Computed values

Within r²SCAN+D3(BJ), C5 P4 in R3c, #161 is found to have a density of 1.584 g/cc, a mean nearest-neighbor separation of 1.508 Å, a length of lattice vector a of 9.929 Å, a c-axis lattice parameter of 13.55 Å and an average distance from the P site to the atoms in its nearest-neighbour shell of 1.540 Å.
Mn1 Ni1 Zn6 in I4/mmm, #139 (at 12 GPa) was studied in LDA, where its N(E) within ~0.4 eV of EF equals 0.392 states/eV per atom and its max. atomic spin moment ms equals 1.994 μ_B.
Within GGA-PBEsol, MnPdN2 in I-42d (-2.4% uniaxial strain along [100]) is found to have a N(E) within ~0.2 eV of EF of 0.715 states/eV per atom, an E_strain of 1.188 meV per atom and a tension-positive uniaxial stress of -1.845 GPa.
Within r²SCAN, Ga1 Ni9 Sc2 in P4/mmm, #123 (remark: doubtful) is found to have a c44 of 114.5 GPa, a polycrystalline Poisson's ratio ν (Hill average) of 0.296, a polycrystalline longitudinal sound velocity of 5.957 km s⁻¹, a vt (polycrystal) of 3.207 km s⁻¹ and a θD^el of 466.2 K.
ordered W0.5Mo0.5O3 in P3m1, #156 was studied in HSE, where its calculated Eg equals 3.03 eV.
Within PET-MAD-S 1.6 (machine-learned potential), BeSiN2 in Pmn21 is found to have a configurational energy (Pna21 ordering taken as zero) of 137.3 meV per atom.
Bi1 S3 Sb3 in R-3m, #166 ((0001) biaxial strain, ε = -1%) was studied in r²SCAN+D3(BJ), where its average volume per atom equals 26.9 A^3/atom.
Nb3Ru4Al in R-3m was studied in r²SCAN, where its c44 equals 40.54 GPa, its polycrystalline Poisson's ratio ν (Hill average) equals 0.395, its polycrystalline longitudinal sound velocity equals 5.751 km s⁻¹, its vt (polycrystal) equals 2.397 km s⁻¹ and its θD^el equals 326.3 K.
Rh1 S1 Sb1 in Pmn2_1, #31 was studied in GGA-PBEsol, where its average volume per atom equals 18.7 A^3/atom.
Within EAM (force field), Co8 Pt1 in I4/mmm, #139 is found to have a lowest zone-center optical phonon frequency (negative if imaginary) of 119.5 cm⁻¹.
Within r²SCAN0, NaCl-type BaS ((111) biaxial strain, ε = +2.4%) is found to have a calculated Eg^dir of 4.102 eV. As measured, unstrained BaS (NaCl type, Fm-3m) has a smallest direct gap of 3.94 eV (single crystal, 2 K, direct gap at X point).
Ge1 S7 Se3 Ti4 in P3m1, #156 (constrained to the GeSn4S7Se3 lattice) was studied in HSE, where its calculated Eg equals 0.46 eV.